First-principles data

Crystal  Symmetry  Method  Remark  ΔH$_{mix}$ relative to SrF$_{2}$ (Fm$\bar{3}$m) and HgF$_{2}$ (Fm$\bar{3}$m) [meV per atom]
SrHgF4  P4/mmm  r²SCAN  doubtful: the cell and its end members may not have kept one structure  9.779
Sr$_{3}$HgF$_{8}$  #221  HSE  doubtful: it includes the strain energy of another functional's geometry  6.434